How well do first-principles methods describe Th7Pt3 (P63mc)?

Band gap. Experiment gives 0 eV (D10_2, a metal, no gap). Calculations give 0.00 eV with r2SCAN+rVV10 and 0.00 eV with DFT (r2SCAN).